First-principles data

Al3Ti2(110) (space group #83) (film 13.3 angstroms in thickness) was studied in DFT-HSE06, where its theoretical band gap equals 0.00 eV.
TiSiO4 (space group #109) was studied in DFT (LDA), where its theoretical band gap equals 1.46 eV.
A (001) surface slab of SnAuPd3 (~9 Å thick, indexed on the ordered crystal's axes) was studied in HISS, where its theoretical band gap equals 0.00 eV.
Within DFT-PBEsol, HfPtZn (space group Cmcm) is found to have a theoretical band gap of 0.00 eV.
MoPt3Ni3 (space group P63/m) was studied in DFT-HSE06, where its theoretical band gap equals 0.00 eV.
Within vdW-DF, Sc2Rh4ZnSn (space group R-3m) is found to have a theoretical band gap of 0.00 eV.
MoTa2 (space group #129) was studied in DFT-PBEsol, where its theoretical band gap equals 0.00 eV.
Within SCAN, SnGeO4 (space group #65) is found to have a theoretical band gap of 1.75 eV.
Within HISS, Ni5Ge (space group #65) is found to have a theoretical band gap of 0.00 eV.
Within DFT-HSE06, L12 Pd3Fe(311) (space group #221) (film 6.9 angstroms in thickness) is found to have a theoretical band gap of 0.00 eV. In experiments on bulk Pd3Fe (Pm-3m), the band gap is 0 eV (a metal, no gap).
Within DFT-HSE06, Pb7S3Se4(110) (space group #12) (film 8.3 angstroms in thickness) is found to have a theoretical band gap of 1.61 eV.
Al10Co2NbTi (space group #139) was studied in r2SCAN-L, where its theoretical band gap equals 0.00 eV.
Within HSE06+D3, a 2D form of In2TeSe (space group #8) (1-layer slab) is found to have a theoretical band gap of 2.13 eV.
Ag2K2GeSe4 (space group #70) was studied in DFT-r2SCAN, where its theoretical band gap equals 1.52 eV. In the lab, Ag2K2GeSe4 (orthorhombic) shows a band gap of 2.0 eV.
Zn2Au2YMg (space group #164) was studied in DFT-HSE06, where its theoretical band gap equals 0.00 eV.
Pd10InHgSe2 (space group I4/mmm) was studied in vdW-DF, where its theoretical band gap equals 0.00 eV.